Computed values

Mg5HgTl3Al [P4mm], wavelength: 800, thickness: 10 | DFT (PBE) | least plasma energy over polarisations: 7.73 eV | reflectance at 800 nm: 90 % | plasmonic quality −ε1/ε2 at 800 nm: 3.27 | lightness L*: 92 | redness a*: -2 | yellowness b*: -2
AgNb2S4 [P3m1] | DFT (r2SCAN) | least plasma energy over polarisations: 0.49 eV | share of sunlight that a flat surface absorbs: 66 % | plasmonic quality −ε1/ε2 at 633 nm: 0.00 | reflectance at 633 nm: 31 % | transmittance of daylight through a film 10 nm thick: 50 %
BaAc2Te2Se [Immm] | r²SCAN+rVV10 | least plasma energy over polarisations: 3.39 eV | share of sunlight that a flat surface absorbs: 55 % | plasmonic quality −ε1/ε2 at 633 nm: 0.00 | reflectance at 633 nm: 9 % | transmittance of daylight through a film 200 nm thick: 17 % | contrast of the reflectance between polarisations at 633 nm: 8 points
Ra5Ba [Cmmm], wavelength: 633, thickness: 10 | DFT (r2SCAN) | least plasma energy over polarisations: 2.57 eV | reflectance at 633 nm: 57 % | plasmonic quality −ε1/ε2 at 633 nm: 0.45 | lightness L*: 84 | redness a*: -7 | yellowness b*: 4
Hg2Ta3S6 [P-6m2, hexagonal] | DFT (r2SCAN) | least plasma energy over polarisations: 0.39 eV | share of sunlight that a flat surface absorbs: 65 % | plasmonic quality −ε1/ε2 at 633 nm: 0.00 | reflectance at 633 nm: 32 % | transmittance of daylight through a film 10 nm thick: 48 %
Y3Pd2Pt4In3 [C2/m, monoclinic], wavelength: 633, thickness: 10 | DFT (PBEsol) | least plasma energy over polarisations: 3.89 eV | ratio of the second-greatest to the greatest of the three principal plasma energies: 0.94 | reflectance at 633 nm: 65 % | plasmonic quality −ε1/ε2 at 633 nm: 1.03 | lightness L*: 75 | redness a*: 12
MgNiSb [Pnma, orthorhombic], wavelength: 633, thickness: 10 | DFT (PBEsol) | least plasma energy over polarisations: 3.71 eV | reflectance at 633 nm: 38 % | plasmonic quality −ε1/ε2 at 633 nm: 0.00 | lightness L*: 71 | redness a*: -4 | yellowness b*: -6
LiMgIn [Pmma, orthorhombic], wavelength: 250, thickness: 10 | DFT (PBEsol) | least plasma energy over polarisations: 4.61 eV | ratio of the second-greatest to the greatest of the three principal plasma energies: 0.60
K2Cu3Se3 [P-62m], wavelength: 633, thickness: 10 | DFT (r2SCAN) | least plasma energy over polarisations: 0.13 eV | width of the clear window above the lowest plasmon: 1.62 eV | reflectance at 633 nm: 4 % | plasmonic quality −ε1/ε2 at 633 nm: 0.00 | lightness L*: 31 | redness a*: -1
Ca2Cu3ZnSi4 [P-4m2, tetragonal], wavelength: 555, thickness: 10 | DFT (PBEsol) | least plasma energy over polarisations: 4.78 eV | ratio of the second-greatest to the greatest of the three principal plasma energies: 1 | reflectance at 555 nm: 44 % | plasmonic quality −ε1/ε2 at 555 nm: 0.00 | lightness L*: 73 | redness a*: 2
NiPdTe [Pnma, orthorhombic] | DFT (r2SCAN) | least plasma energy over polarisations: 3.18 eV
KNb2O5 [I4_1/amd, tetragonal] | DFT (r2SCAN) | least plasma energy over polarisations: 0.76 eV | share of sunlight that a flat surface absorbs: 58 % | plasmonic quality −ε1/ε2 at 633 nm: 0.00 | reflectance at 633 nm: 27 % | transmittance of daylight through a film 10 nm thick: 97 % | contrast of the reflectance between polarisations at 633 nm: 71 points